When SiH3F3·H2O (P21) is calculated with r2SCAN+D3, the computed least direct gap is 7.09 eV.

When strontium calcium magnesium silicide (Sr2CaMgSi2) (P4/nmm) is calculated with LAK, the computed least direct gap is 0.19 eV.

When AlBaBO4 (I-4) is calculated with DFT-HSE06, the computed least direct gap is 6.38 eV.

When sodium beryllium arsenide (NaBeAs) (P6_3/mmc) is calculated with DFT-HSE06, the computed least direct gap is 2.11 eV, the density is 3.16 g/cm³ and the energy above competing phases is -121 meV/atom. Experiment gives it a density of 3.16 g/cm³ (Ni2In type, directly measured density).